Simulation summary

Sr2CoB2O6 (C2/m) / TPSS / net magnetization 0.27 μ_B/atom
Ru$_4$VGe$_3$ (I4/mmm) / DFT-PBEsol / net magnetization 0.10 μ_B/atom
alpha-Sr2CrO4 (I4/mmm), spins up-up-down / BLYP / net magnetization 0.06 μ_B/atom
NbFeIr2 (P4/mmm) / DFT-HSE06 / net magnetization 0.71 μ_B/atom
CrLa$_2$MgO$_6$ (R$\bar{3}$) / AM05+SOC / net magnetization 0.20 μ_B/atom
CdMnSc$_2$C (P4/mmm) / DFT-r2SCAN / net magnetization 0.00 μ_B/atom
Ti5Rh4Co (P4/mmm) / DFT-PBEsol (remark: doubtful) / net magnetization 0.02 μ_B/atom
Ta2TiWCo8 (P-4m2), at 6 GPa / DFT-PBEsol / net magnetization 0.14 μ_B/atom